## TaNbO5 in I4mm, at 6 GPa
PET-OMat-S (machine-learned potential) results
average volume per atom: 18.7 A^3/atom

## CsCdIBr2 in P4/mmm
DFT-PBE results
average volume per atom: 38.4 A^3/atom